First-principles data

low-density non-crystalline InGaZnO4 (mass density 5.24 g/cm³), In atom (bonded to 5 O; 2.64 Å from the defect) at an O vacancy holding two H (charge +2; as one H on metal and a hydroxyl; the missing O was bonded to 2 In and 2 Zn; nearest metals In at 2.0 Å, In at 2.2 Å, Zn at 2.2 Å, Zn at 2.3 Å and Ga at 3.4 Å) / r²SCAN (remark: not checked against measurements; a learned potential made the glass; without the cell's charged background, about 0.2 eV higher per unit of positive charge; with the core hole its sign may differ) / initial-state indium 1s core-electron binding energy minus its mean value in the film without defects 0.11 eV / defect-induced initial-state shift in the In 1s binding energy of the same atom 0.28 eV